formula & case & functional & remark & result \\
\hline
F at the Σ3 (111)[1-10] symmetric tilt grain boundary (coherent twin) in fcc Cu & substituting for Cu, 6.02 solute atoms per nm² & r2SCAN + Landauer transport & this method missed its lab check on pure metals' clean boundaries; the solute hardly binds there; the solute's site lies off the boundary plane; may not be converged & RA_doped − RA_clean 1.18 fΩ m²; resistance–area product (RA) 1.20 fΩ m²; mean electron reflectivity 57.3 %; Landauer conductance per unit cross-sectional area 0.4765 ×10¹⁵ S/m² \\
interstitial O at the (8 -9 1 12)/(3 2 -5 -18) asymmetric grain boundary (64°) of hcp Ru & MLIP stability rank 2/159 (rank 1 most stable), solute coverage 0.8 atoms/nm² & LAK + Landauer transport & the same calculation in r2SCAN missed its lab check on pure metals' clean boundaries & RA_doped − RA_clean 0.030 fΩ m²; resistance–area product (RA) 0.728 fΩ m²; mean electron reflectance with the (8 -9 1 12) grain as the incident side 54.9 %; mean electron reflectance with the (3 2 -5 -18) grain as the incident side 56.7 %; Landauer conductance per unit cross-sectional area 0.7659 ×10¹⁵ S/m² \\
boron-containing Σ = 7 (321)[-111] symmetrical tilt boundary in body-centred cubic Mo & interstitial dopant, areal concentration 2.69×10¹⁸ m⁻² & r2SCAN + Landauer transport & this method missed its lab check on pure metals' clean boundaries; the solute changed the boundary's structure; may not be converged & RA_doped − RA_clean 0.081 fΩ m²; resistance–area product (RA) 0.848 fΩ m²; mean electron reflectivity 50.2 %; Landauer conductance per unit cross-sectional area 0.5923 ×10¹⁵ S/m² \\